- BaSnPbO<sub>3</sub> (Cc, #9): BEEF-vdW energy of mixing from BaSn2O3 and BaPb2O3 in the C2/c structure -11.27 meV/atom